Computed values

compound	case	method	remark	(+1/-1) charge transition level above the a-In₃GaZn₂O₈ VBM [eV]	depth of the (+1/-1) defect level below the conduction band edge of amorphous In₃GaZn₂O₈ [eV]	(+1/-1) charge transition level above the a-HfO₂ VBM [eV]	depth of the (+1/-1) defect level below the conduction band edge of amorphous HfO₂ [eV]
interstitial-type H defect near the boundary of non-crystalline HfO₂ on non-crystalline In₃GaZn₂O₈	2.9 Å into the amorphous HfO2 from interface 2, bonded to 1 O at charge +1, bonded to 2 Hf + 1 Zn at charge -1	HSE06 hybrid DFT	one site in one model; one charge is only metastable; its depth differs with its charge; this method missed its lab check	3.49	-1.23	3.43	2.13